{"compound": "bare monoclinic HfO2(-111)", "system": "I atom (in I3Ti; bonded to Ti, and to Hf of the surface) of reacted TiI4 (split into I3Ti (on Hf and O) and I (on Hf)), coverage 0.76 per nm²", "method": "PBEsol ΔSCF on r2SCAN+rVV10 geometries", "remark": "its lab check passed, but had no case like this; other products may be lower", "binding energy Eb of the iodine 3d5/2 level with respect to the vacuum level of the surface without adsorbates (calibrated to one measured line) [eV]": 624.80}
{"compound": "clean Co(0001)", "system": "I atom (bonded to Hf, and to 3 Co of the surface) of intact adsorbed HfI4, at a coverage of 1.19/nm²", "method": "RPBE ΔSCF on r2SCAN+rVV10 geometries", "remark": "its lab check passed, but had no case like this", "I 3d5/2 binding energy (referenced to the Fermi level, calibrated to one measured line) [eV]": 620.01}